We ran PBEsol ΔSCF on HSE06 geometries on a Si atom (bonded to 4 O at 1.57 to 1.88 Å; 1.7 Å from the defect's centre; 3.8 Å into the amorphous SiO2 from the interface) at an O vacancy (charge +2; 4.6 Å into the amorphous SiO2 from the interface) in a stack of monoclinic HfO2(001) on amorphous SiO2 (remark: atoms' shifts narrowly missed their lab check; one small model of the interface; a final state kept from drawing electrons into an empty level; the frozen core made Si's shifts 12% too large in test molecules) and found that its core-hole screening contribution to the Si 2p shift with respect to the same atom in the absence of the defect is -0.17 eV.
When Be on Zn's site in MgZnO2 (Pmc21) (an ordered alloy) is calculated with r2SCAN with HSE06 band edges + a polaron self-interaction correction, the E_ZPL (electron capture, initial charge +1) is 3.41 eV, the Franck–Condon relaxation energy on electron trapping by the +1 charge state is 1.28 eV, the avg. phonon energy (e⁻ capture at q = +1) is 46 meV, the lower limit on the Huang–Rhys factor for electron capture by a center of charge +1 is 27.8, the classical barrier for electron capture by multiphonon emission at a center of charge +1 is 0.89 eV and the luminescence band width at 300 K for capture of an electron by the defect with charge +1 is 0.68 eV.
We ran r2SCAN+rVV10 on the reaction HCl(g) → HCl(surface, split or whole) on Ge(111) with a full top-site H termination (one H per top Ge atom) after adsorbing 3.2 HCl per nm² (surface area of 1.25 nm² per cell) (remark: this method missed its lab check on metals; a rebuilt layer, which a real surface needn't reach) and found that its mean ΔE_rxn from zero up to this coverage is -0.28 eV and its mean energy change of the reaction on going from 2.4 nm⁻² to this coverage is -0.35 eV.
When the etch reaction CdF2(s) + CH3OH(g) → CdF(OCH3)(g) + HF(g) of CdF2 in its bulk form (Fm-3m) is calculated with r2SCAN+rVV10, the overall reaction energy, normalized per atom removed is 3.70 eV.
When Si2H6 adsorbed on Si-terminated IrSi(011) (axes b < a < c) precovered with 4.4 PF3 per nm² (in-plane cell area 1.57 nm²) is calculated with r2SCAN+rVV10//rev-vdW-DF2 (remark: the same calculation in rev-vdW-DF2 missed its lab check on clean surfaces), the adsorption energy, with more negative values meaning stronger binding is -0.36 eV.
We ran ωB97M-V/SMD//B3LYP-D4 on Si–N bond cleavage in SiH3–NHSiH3 (cluster model of H-rich nitride or polysilazane) by H3PO4 in aqueous solution (3 additional explicit H₂O, etchant at 1 mol L⁻¹, associative reaction path) (remark: this method missed its lab check; rough, as its top isn't a saddle; ωB97M-V's Si-N barriers are far below those from measured etch rates) and found that its effective activation Gibbs energy at 25 °C (maximum rise above the lowest preceding minimum, reactants included) is 54.0 kJ/mol, its common logarithm of the transition-state theory (TST) rate per bond per second in 1 molar etchant at 25 °C is 3.3 and its log10 of the bimolecular Eyring rate constant per bond (L mol⁻¹ s⁻¹, 25 °C, dilute limit) is 3.3.
When Si–Si bond oxidation in SiHF2-SiH3 (Si cluster model) by aqueous ClO⁻ (stepwise oxidative pathway, 1 M etchant, 3 added explicit waters) is calculated with DLPNO-CCSD(T)/CBS//B3LYP-D4 plus ωB97M-V/SMD solvation (remark: this method missed its lab check; the change with temperature is unreliable; another path, with a much lower barrier, may be taken instead; a deeper minimum may come first, from which it would be higher; rough, as its top isn't a saddle; only the oxidant's O transfer was searched, and its Cl transfer may be much faster), the common logarithm of the transition-state theory (TST) rate per bond per second in 1 molar etchant at 80 °C is 5.2.
When a hydrogen-on-arsenic substitution in Al8SbAs7 (F-43m) (ordered alloy, 24g site with 4-fold Al coordination, mean distance 2.47 Å, atoms exchanged with the pure elemental phases) is calculated with DFT-HSE06 (remark: not checked against measurements), the defect formation energy E^f for a mid-gap Fermi level is 3.33 eV, the lowest-formation-energy charge state at midgap is 0.00 e, the ΔEf(q = +2) with the Fermi energy at the VBM is 2.10 eV, the ΔEf(q = 0) with the Fermi energy at the VBM is 3.33 eV, the ΔEf(q = -1) with the Fermi energy at the VBM is 4.88 eV and the ΔEf(q = -2) with the Fermi energy at the VBM is 6.51 eV.